DFT results

HSE06+D3 run on InSbSeTe2 (R-3m, no. 166), 2D form, 2-layer finished: electron affinity = 4.11 eV
MACE-MPA-0 (machine-learned potential) run on Y5NiSe4 (I4/m, no. 87) finished: elastic stiffness coefficient c44 = 28.64 GPa, ν_VRH = 0.254, v_L (polycrystal) = 4.518 km/s, aggregate shear-wave velocity V_S = 2.594 km/s, θ_D from the mean sound velocity = 296.4 K